compound; symmetry; method; result
barium tantalum niobium oxide BaTaNbO₆; Pc; r²SCAN; energy of formation -3.20 eV per atom
CsGeI₂Br; Cm; HSE06 with spin-orbit coupling; "share of the conduction edge's spins on one axis in HSE06 93 %; spin splitting at the conduction edge in HSE06 27 meV; band gap with spin-orbit coupling in HSE06 1.05 eV; share of the valence edge's spins on one axis in HSE06 60 %; spin splitting at the valence edge in HSE06 2 meV; Rashba coefficient of the conduction edge in HSE06 0.89 eV Å"